Calculations on the etch step (*Ge)2(*GeH)Ge(SH) + HF(g) → (*Ge)2(*GeH)GeF + H2S(g) (HF replacing SH) on Ge(100)-(2×1) surface with one SH and one H per dimer (all SH on the same side of the dimer row) (at the Ge coordinated before reaction to one S (2.27 Å) and three Ge (2.45, 2.46, 2.51 Å), the 2.27 Å bond breaking, 1.28 nm² cell) with r2SCAN+rVV10 yield a change in the cell's outward dipole (at the transition state, from the surface before the step) of 0.21 e Å, a Hirshfeld charge of the reacting Ge atom (at the transition state) of 0.14 e, a Hirshfeld charge of the reacting S atom (at the transition state) of 0.06 e, a Hirshfeld charge of the reacting F atom (at the transition state) of -0.27 e, a Hirshfeld charge of the reacting H atom (at the transition state) of 0.06 e and a change in the cell's outward dipole (after the step, with any gaseous product gone, from the surface before the step) of -0.04 e Å. Calculations on the etch step (*N)3Si(NH2) + HF(g) + H2O(g) → (*N)2SiF(NH2) + *NH + H2O(g) (HF breaking the Si-N back bond, with H2O as the proton's relay) on β-Si3N4(10-10) with NH2 and NH coverages of 4.5 and 4.5 nm⁻² (simulation box with 1.32 nm² in-plane area) with r2SCAN+rVV10 yield a change in the cell's outward dipole (after the step, with any gaseous product gone, from the surface before the step) of -0.12 e Å.